Computed values

the aqueous cleavage of the Si-H bond of Si(GeH3)(SiH3)(OH)-H (a cluster model of SiGe) by HF2⁻, 3 further explicit waters, etchant at 1 mol/L, associative path; ωB97M-V/SMD//B3LYP-D4 (remark: this method missed its lab check); G$_{rel}$ of the reactant complex (RC) at 25 °C, with the infinitely separated reactants set to zero 19.2 kJ/mol; first transition-state free energy referenced to the reactants at infinite separation (silicon–fluorine bond formation, 25 °C) 46.0 kJ/mol; relative Gibbs energy of the intermediate adduct (25 °C, separated reactants taken as zero) 33.3 kJ/mol; ΔG‡ of TS2 (Si–H scission with H transfer, 25 °C) measured from the separated reactants 51.9 kJ/mol; Gibbs free energy change from the separated reactants to the product complex at 25 °C -65.5 kJ/mol
CHCCHCHCHC adsorbed on Rh(211); rev-vdW-DF2; shortest C–Rh bond length between adsorbate and surface 1.98 Å; longest C-C bond length in the adsorbate 1.45 Å
VO(OiPr)3 adsorbed on α-cristobalite SiO2(101) with 4.9 single silanols per nm², coverage 0.61 per nm², intact; r2SCAN+rVV10; net Bader charge of the adsorbate 0.07 e; change in vacuum level on adsorption -0.58 eV
gas-phase reaction TiCl3(NHMe) → TiHCl3 + HN=CH2; transition-state theory on ωB97M(2)//PBE0-D3(BJ) (remark: not checked against measurements; the saddle lies below the separated products); log10 of the high-pressure-limit rate constant in s⁻¹ at 200 °C -11.0; log10 of the high-pressure-limit rate constant in s⁻¹ at 300 °C -6.8; log10 of the high-pressure-limit rate constant in s⁻¹ at 400 °C -3.8
zinc-blende boron arsenide, Cu replacing B, 1E20 defects/cc, defect charge -2, free-carrier scattering off; r2SCAN + T-matrix and Boltzmann transport (remark: this method missed its lab check on dopants that give free carriers); average phonon-defect scattering rate at 1.5 THz 0.36 ns⁻¹; average phonon-defect scattering rate at 2 THz 1.5 ns⁻¹; average phonon-defect scattering rate at 3 THz 37 ns⁻¹; average phonon-defect scattering rate at 4 THz 120 ns⁻¹; average phonon-defect scattering rate at 6 THz 62 ns⁻¹; average phonon-defect scattering rate at 8 THz 40 ns⁻¹
Se-site N in free-standing InSe single layer; rev-vdW-DF2 (remark: a lower bound, as the guest's own compounds aren't counted; not checked against measurements); neutral defect formation energy (In-rich, N from N$_{2}$ gas) 1.86 eV; neutral defect formation energy (Se-rich, N from N$_{2}$ gas) 2.75 eV
gas-phase ligand-exchange reaction TaI$_{5}$ + Al(CH$_{3}$)$_{3}$ → Ta(CH$_{3}$)I$_{4}$ + Al(CH$_{3}$)$_{2}$I; ωB97X-D3(BJ); reacting Ta-I bond length in reactant 1 2.61 Å; Ta-I Mayer BO (reacting bond, reactant 1) 1.26; first reactant's Hirshfeld charge on tantalum 0.34 e; reacting Al-C bond distance in reactant 2 1.96 Å; Mayer bond order of the reacting Al-C bond in the second reactant 1.05; q$_{Hirshfeld}$(Al) in reactant 2 0.59 e
zirconium oxide (ZrO$_{2}$) in Pca2$_{1}$, Ru$_{\mathrm{Zr}}$; DD-RSH-CAM (remark: not converged with the cell's size; less sure for a partly filled d or f shell; the carriers may be the host's own; a charge may not be stable); (4+/3+) CTL above the VBM 0.31 eV; (4+/3+) CTL below the CBM 6.16 eV
non-crystalline In-Ga oxide of metal composition In:Ga = 3:1, O atom (bonded to 2 In and 1 Ga; to 3 In and 1 Ga without the defect; 3.62 Å from the defect) at interstitial H (charge -1; as H on metal; nearest metals In at 1.8 Å, In at 2.1 Å, In at 3.1 Å, In at 3.5 Å and In at 3.7 Å); r2SCAN meta-GGA (remark: such values missed their lab check; a learned potential made the glass; usually not the lowest form at this charge); electric quadrupole coupling constant C_Q of the O-17 nucleus 4.48 MHz; electric field gradient asymmetry parameter 0.36
4-layer stack of BN in Ab Bc Cb Ba stacking, sites lettered from the bottom, anions in capitals; r2SCAN+rVV10 (remark: not checked against measurements); areal binding energy per interlayer interface 21.18 meV Å⁻²; potential step (top vacuum minus bottom vacuum) 240.4 mV; OOP 2D polarization (positive when pointing up) 2.129 pC/m
F-43m phase of GaAs with Te-for-As substitution at 6.25% of the As positions (doping level 1.4×10²¹ cm⁻³), periodic array of neutral dopants, at the undoped r2SCAN lattice; r2SCAN meta-GGA (remark: not checked against measurements); shift of the Fermi level relative to the conduction band edge due to spin-orbit coupling (rigid-band undoped host, same electron count) -0.001 eV
Sc-Pt-Zn compound ScPtZn in Cmcm, r2SCAN structure, axes a < c < b; HSE06 + Boltzmann transport with a constant mean free path (remark: the same calculation in r2SCAN missed its lab check); effective carrier density derived from the magnitude of the averaged Hall coefficient at 295 K 9.76 ×10²² cm⁻³; Hall mobility per nm of mean free path at 295 K 0.483 cm2/V·s
a-InGaZnO (In:Ga:Zn = 2:3:1), O atom (neighbours Ga at 1.87 Å (which has 3 O), Ga at 1.90 Å (5 O), Ga at 1.96 Å (5 O); 3.82 Å from the defect) at an O vacancy holding one H (charge -1; as H on metal; the missing O was bonded to 1 In and 2 Ga; nearest metals Ga at 2.0 Å, In at 2.1 Å, Ga at 2.2 Å, Ga at 2.6 Å and Ga at 3.4 Å); LAK on r2SCAN geometries (remark: such values missed their lab check; a learned potential made the glass; it may ionize in a larger cell; metals trap two of the electrons, and in HSE06 such forms are almost never as stable as charge +1); electric quadrupole coupling constant C_Q of the O-17 nucleus 2.94 MHz; electric field gradient asymmetry parameter 0.75
gas-phase dissociative ionization e⁻ + nHexNH2 → NH2CH2CH2CH2CH2 + C2H5⁺ + 2 e⁻, parent molecule: hexylamine; ωB97M-V//ωB97X-D3(BJ); minimum energy thermochemically required for the reaction at 0 K 11.72 eV
NH$_{2}$/NH-terminated amorphous Si$_{3}$N$_{4}$ (4.3 NH$_{2}$/nm², 4.3 NH/nm²), tricarbonyl(trimethylenemethane)ruthenium adsorbed on a full inhibitor layer of benzotriazole (bound by benzotriazole + NH2* → C6H4N3* + NH3; 3.4 per nm²), 1.16 nm² cell; optB88-vdW//r2SCAN+rVV10 (remark: not checked against measurements; one patch of a glass that a learned potential made; the slab has a lower form); adsorption energy of the intact molecule, negative when bound -0.78 eV
Hf2Pt3 in I4/mmm, r2SCAN structure; r2SCAN + Boltzmann transport with a constant mean free path (remark: this method missed its lab check; the lattice has imaginary phonons at 295 K in one or more functionals); effective carrier density derived from the magnitude of the averaged Hall coefficient at 295 K 8.72 ×10²² cm⁻³; Hall mobility per nm of mean free path at 295 K 0.538 cm2/V·s